Simulation summary

Q: What does rev-vdW-DF2 give for the band of the bend of OH bonded to Hf and Si (the lower in wavenumber of 2 such; one mode per cell) at the reacting site before the step Hf-O-H* + InMe3 → Hf-O-InMe2* + CH4 (earlier: HfCl4 binds at O-H and loses Cl as HCl, then H2O replaces the grafted group's Cl with OH, releasing HCl (three times)) on Q³ α-cristobalite SiO₂(101) surface (4.9 SiOH nm⁻²) (cell area 1.6 nm²) (remark: not checked against measurements; less sure, as it couples to atoms that were held)?
A: The integrated IR absorption intensity per cell, polarised along the surface normal is 27 km/mol.